Relaxed structures from a DFT study of the aqueous cleavage of the Si-O bond of SiH(GeH3)2-OH (a cluster model of SiGe) by OH⁻; 3 further explicit waters

They can include metastable forms and fragments. Learned potentials proposed many of the starting structures.

The reactants' complex (2 Ge, 15 H, 5 O and 1 Si atoms, charge -1, singlet), relaxed in B3LYP-D4 in a continuum of water:
23
pbc="F F F"
Ge -0.658 -1.724 -2.296
Si -0.554 0.45 -1.275
Ge 1.55 1.422 -1.916
O -0.725 0.374 0.33
O 1.248 1.211 1.882
O -0.943 -1.983 1.502
O -2.564 1.814 1.586
O 1.264 -1.319 3.112
H 0.459 -2.656 -1.765
H -1.998 -2.45 -2.023
H -0.49 -1.661 -3.834
H -1.616 1.278 -1.934
H 1.727 2.869 -1.39
H 1.727 1.483 -3.453
H 2.746 0.608 -1.363
H 2.014 1.363 1.309
H 0.513 0.919 1.261
H -0.879 -1.102 1.02
H -0.75 -2.652 0.828
H 1.369 -0.411 2.747
H -2.078 2.555 1.976
H 0.504 -1.67 2.595
H -1.867 1.283 1.101

The products' complex (2 Ge, 15 H, 5 O and 1 Si atoms, charge -1, singlet), relaxed in B3LYP-D4 in a continuum of water:
23
pbc="F F F"
Ge 0.892 2.736 -0.037
Si 0.479 0.718 1.203
Ge 2.576 -0.446 1.371
O -1.184 -1.918 -2.851
O -0.664 -0.194 0.514
O -2.949 -0.675 1.774
O -0.035 -2.601 -0.377
O -1.757 0.609 -1.756
H -0.362 3.638 -0.149
H 1.341 2.432 -1.487
H 2.007 3.602 0.6
H 0.12 1.146 2.594
H 3.69 0.429 1.996
H 3.09 -0.894 -0.02
H 2.481 -1.729 2.234
H -1.423 -1.001 -2.588
H -0.745 -2.266 -2.042
H -3.639 -0.427 1.141
H -2.089 -0.483 1.298
H 0.932 -2.641 -0.413
H -0.243 -1.687 -0.009
H -1.329 0.345 -0.885
H -1.189 1.309 -2.111

An intermediate (2 Ge, 15 H, 5 O and 1 Si atoms, charge -1, singlet), relaxed in B3LYP-D4 in a continuum of water:
23
pbc="F F F"
Ge -3.02 -1.464 0.317
Si -0.662 -0.064 -0.741
Ge -0.391 0.554 1.544
O 0.696 0.818 -1.369
O 2.394 -2.244 -0.103
O 3.072 0.502 -0.001
O 0.861 3.496 -0.615
O -0.121 -1.574 -1.266
H -3.246 -2.219 1.699
H -4.206 -0.415 0.459
H -3.79 -2.51 -0.606
H -1.755 0.543 -1.536
H 0.728 1.598 1.819
H -1.705 1.144 2.104
H -0.055 -0.694 2.391
H 2.243 0.676 -0.507
H 1.524 -2.099 -0.528
H 2.895 0.871 0.878
H 2.74 -1.332 0.009
H 0.877 3.428 0.352
H 0.798 2.56 -0.913
H 0.866 0.718 -2.32
H -0.742 -2.291 -1.067
